DFT results

r²SCAN run on Cd1 Mg1 Pb1 Sn1 Te4 (P2/m, No. 10) finished: lowest optical phonon at the zone centre (negative if imaginary) = 30.68 cm⁻¹
PET-MAD-S 1.6 (machine-learned potential) run on chalcopyrite ZnSnAs2 (I-42d), -1% biaxial strain in the (001) plane finished: lowest optical phonon at the zone centre (negative if imaginary) = 71.19 cm⁻¹